Simulation summary

With hybrid DFT (HSE06), we obtain for the point defect Fe_Si in reidite (ZrSiO4) (No. 88) (sublattice concentration 1/8) (remark: doubtful) a theoretical largest spacing between adjacent energy levels near the Fermi level of 2.153 eV. When undoped ZrSiO4 (body-centred tetragonal, I41/amd) is measured, the band gap is 6.5 eV (approximate experimental value).
With rev-vdW-DF2, we obtain for WCo (No. 194) a DOS near E_F (about ±0.4 eV) of 0.951 states/eV per atom.